Simulation summary

r²SCAN+rVV10 run on monoclinic Cs2RbAsTe3 (C2/c, monoclinic) finished: density = 4.47 g/cm³, energy above competing phases = 12 meV/atom, cohesive energy = 2.77 eV/atom
r²SCAN+rVV10 run on monoclinic Sr2LaO3 (C2/m, monoclinic) finished: density = 5.92 g/cm³, energy above competing phases = 32 meV/atom, cohesive energy = 5.82 eV/atom, states at Fermi level = 0.18 per eV per atom
r²SCAN+rVV10 run on orthorhombic Na2NiTe2 (Immm, orthorhombic), no spin finished: density = 4.68 g/cm³, cohesive energy = 3.07 eV/atom
r2SCAN meta-GGA run on rhombohedral Mg3IrO6 (R-3, rhombohedral) finished: density = 5.54 g/cm³, energy above competing phases = 27 meV/atom, cohesive energy = 5.00 eV/atom
r2SCAN meta-GGA run on rhombohedral Y14Cu2P6S7 (R-3m, rhombohedral) finished: density = 4.70 g/cm³, energy above competing phases = 7 meV/atom, cohesive energy = 5.62 eV/atom, states at Fermi level = 0.40 per eV per atom
r2SCAN meta-GGA run on Li3MgNiO2F3 (I4mm) finished: density = 3.73 g/cm³, energy above competing phases = 36 meV/atom, cohesive energy = 4.64 eV/atom
r2SCAN meta-GGA run on Cu64O (Amm2) finished: density = 9.09 g/cm³, energy above competing phases = 31 meV/atom, cohesive energy = 3.87 eV/atom, states at Fermi level = 0.27 per eV per atom
r²SCAN+rVV10 run on tetragonal Cu2ZnGe5P8 (I-4m2, tetragonal) finished: density = 4.36 g/cm³, energy above competing phases = 23 meV/atom, cohesive energy = 3.82 eV/atom